DFT results

Q: What does r2SCAN give for monoclinic CaLaFeSnO6 (Pc, monoclinic)?
A: The area fraction of the dominant facet family in the Wulff shape is 25 %.

Task: estimate the r2SCAN+rVV10 result for tetragonal TiWRe (I4mm, tetragonal) (remark: 50% if the elements aren't told apart).
Answer: area fraction of the dominant facet family in the Wulff shape 34 %

Q: What does r2SCAN give for Sc4AsSe3 (I4/mmm) (remark: 100% if the elements aren't told apart)?
A: The area fraction of the dominant facet family in the Wulff shape is 66 %.

Q: What does r2SCAN+rVV10 give for tetragonal Y5GeS4 (I4/m, tetragonal) (remark: 94% if the elements aren't told apart)?
A: The area fraction of the dominant facet family in the Wulff shape is 60 %.

Q: What does r2SCAN+rVV10 give for monoclinic La6Ge2AsTe3 (C2/m, monoclinic) (remark: 99% if the elements aren't told apart)?
A: The area fraction of the dominant facet family in the Wulff shape is 66 %.

Q: What does r2SCAN+rVV10 give for tetragonal Hf5BN4 (I4/m, tetragonal) (remark: 86% if the elements aren't told apart)?
A: The area fraction of the dominant facet family in the Wulff shape is 56 %.

Q: What does r2SCAN give for orthorhombic Zr2CdTl (Cmmm, orthorhombic) (remark: 64% if the elements aren't told apart)?
A: The area fraction of the dominant facet family in the Wulff shape is 32 %.

Task: estimate the r2SCAN+rVV10 result for tetragonal Ce4AsS3 (I4/mmm, tetragonal) (remark: 80% if the elements aren't told apart).
Answer: area fraction of the dominant facet family in the Wulff shape 55 %

Q: What does r2SCAN give for monoclinic YZr5N6 (C2/m, monoclinic) (remark: 100% if the elements aren't told apart)?
A: The area fraction of the dominant facet family in the Wulff shape is 67 %.

Task: estimate the r2SCAN+rVV10 result for orthorhombic Cu8Ge (Cmcm, orthorhombic) (remark: 40% if the elements aren't told apart).
Answer: area fraction of the dominant facet family in the Wulff shape 25 %

Task: estimate the r2SCAN+rVV10 result for tetragonal Lu4SiS3 (I4/mmm, tetragonal) (remark: 93% if the elements aren't told apart).
Answer: area fraction of the dominant facet family in the Wulff shape 62 %

Task: estimate the r2SCAN+rVV10 result for monoclinic La5Bi2Sb2 (C2/m, monoclinic) (remark: 62% if the elements aren't told apart).
Answer: area fraction of the dominant facet family in the Wulff shape 32 %

Q: What does r2SCAN give for monoclinic Ti5VC6 (C2/m, monoclinic) (remark: 100% if the elements aren't told apart)?
A: The area fraction of the dominant facet family in the Wulff shape is 67 %.

Task: estimate the r2SCAN result for rhombohedral Ta8Al (R-3, rhombohedral) (remark: 53% if the elements aren't told apart).
Answer: area fraction of the dominant facet family in the Wulff shape 26.8 %

Q: What does r2SCAN+rVV10 give for rhombohedral Hf6ON (R-3, rhombohedral) (remark: 56% if the elements aren't told apart)?
A: The area fraction of the dominant facet family in the Wulff shape is 30 %.

Q: What does r2SCAN give for orthorhombic Y3SiS2 (Immm, orthorhombic) (remark: 91% if the elements aren't told apart)?
A: The area fraction of the dominant facet family in the Wulff shape is 58 %.